First-principles data

An O atom (neighbours Ga at 1.81 Å (which has 4 O), Ga at 1.91 Å (6 O), In at 2.23 Å (6 O); H at 2.10 Å; 2.1 Å from the defect) at interstitial H (charge 0; as H on metal; nearest metals Zn at 1.7 Å, Ga at 2.2 Å, Ga at 2.7 Å, In at 2.9 Å and Zn at 3.2 Å) in a-InGaZnO4 obtained at a quenching rate of 3 K ps⁻¹ was studied in r2SCAN (remark: a learned potential made the glass; this form is never the stable one in HSE06), where its contact hyperfine parameter for O-17 equals -39.3 MHz, its smallest-magnitude principal value of the ¹⁷O hyperfine tensor equals -16.9 MHz, its ¹⁷O hyperfine tensor eigenvalue of second-largest magnitude equals -17.5 MHz and its largest-magnitude ¹⁷O A-tensor principal component equals -83.3 MHz.